DFT results

Calculations on Sr2Ir4InGe3 (space group P-4m2) with HSEsol yield a calculated E_gap of 0.00 eV.
Calculations on Zr3SnSi (space group Cmmm) with TM yield a heat of formation of -0.83 eV/atom.
With r2SCAN, we obtain for CdPb₂SnTe₄ (space group Cccm) (under uniaxial strain of +1.6% in the [100] direction, other dimensions fixed) an electronic density of states near the Fermi level (within about 0.4 eV) of 0.074 states/eV per atom, a strain energy Es of 1.762 meV per atom and a uniaxial normal stress (compression negative) of 1.147 GPa.
With PET-OMAD-S+D3(BJ) (machine-learned potential), we obtain for BrIN₂Zr₂ (space group Pmm2) a heat of formation of -1.77 eV/atom.
Calculations on FeNi₄PdPt₂ (space group P-4m2) with PBEsol+DMFT yield a maximum PM-phase persistent d-shell moment of 2.624 μ_B and a maximum equal-time d-shell moment of 2.837 μ_B.
With mBEEF, we obtain for MnCo2Al (space group Pm-3m) a degree of spin polarisation around EF of 30.77 % and a maximum spin magnetic moment on a single atom of 3.307 μ_B.
Calculations on S₂Zr (space group R-3m) with HSEsol yield a calculated minimum direct energy gap of 2.397 eV.
With r2SCAN+SOC, we obtain for BCFeHf (space group P4/nmm) (+4.5% equibiaxial strain in (001)) (remark: not the ground state) an electronic density of states near the Fermi level (within about 0.2 eV) of 0.328 states/eV per atom, a maximum spin magnetic moment on a single atom of 1.656 μ_B and a largest single-atom μ_orb (magnitude) of 0.042 μ_B.
With r2SCAN+rVV10, we obtain for MoPt₁₄V (space group Imm2) (remark: doubtful: it includes the strain energy of another functional's geometry) a heat of formation of -0.14 eV/atom.
With HSE06, we obtain for Ga5Al2N7 (space group Imm2) (Imm2 order with 29% unlike pairs) a calculated E_gap of 3.46 eV.
With mBJ, we obtain for C₂KO₂Rb (space group Cmcm) (-1.5% [010] uniaxial strain) an electron effective mass of 0.73 mₑ.
Calculations on RuV₇ (space group I4/mmm) (-3% [001] uniaxial strain) with PBEsol yield an electronic density of states near the Fermi level (within about 0.2 eV) of 1.004 states/eV per atom, a strain energy Es of 8.552 meV per atom and a uniaxial normal stress (compression negative) of -7.619 GPa.
With r2SCAN, we obtain for CdCu₄S₈Sn₂Zn (space group C2) (+1% equibiaxial strain in (001)) a strain energy Es of 1.434 meV per atom and a half-trace of the in-plane stress tensor (compression negative) of 1.252 GPa.
With B3LYP, we obtain for Sn3O4 (space group P21/c) (+0.75% uniaxial strain along [001]) a calculated minimum direct energy gap of 3.371 eV.
Calculations on NiPdSn₆ (space group P-1) with HSE06 yield a heat of formation of -0.12 eV/atom.
Calculations on TlInF2 (space group Amm2) with RPA@r2SCAN yield a heat of formation of -1.74 eV/atom.